Simulation summary

Task: estimate the r²SCAN result for InSb (space group P63/mmc).
Answer: calculated electronic band gap 0.00 eV
Experiment gives InSb (sphalerite, F-43m) a band gap of 0.17 eV (300 K, direct).

Q: What does HSE06@PBE give for Cd3Zn5O8 (space group Amm2) (on the lattice of Mg3Zn5O8)?
A: The calculated electronic band gap is 1.87 eV.

Q: What does SCAN give for C14 HfAl2 (space group P63/mmc) (+3% biaxial strain in the (0001) plane)?
A: The calculated electronic band gap is 0.00 eV.

Task: estimate the PBEsol result for hexagonal Ca$_3$FeN$_3$ (space group P6$_3$/m, #176) ((0001) biaxial strain, ε = +1%).
Answer: calculated electronic band gap 0.00 eV

Q: What does HSE06+D3(BJ) give for GeSiS2Se2 (space group P1) (P1 order with 58% unlike pairs)?
A: The calculated electronic band gap is 2.84 eV.

Q: What does rSCAN give for orthorhombic CdSeO$_3$ (space group Pnma, #62)?
A: The calculated electronic band gap is 3.79 eV.

Q: What does TPSS give for WTaS2Se2 (space group P3m1)?
A: The calculated electronic band gap is 0.00 eV.

Task: estimate the PBE result for trigonal ordered Sn$_{0.5}$Si$_{0.5}$C (space group P3m1, #156) ((0001) biaxial strain, ε = -2.25%).
Answer: calculated electronic band gap 1.52 eV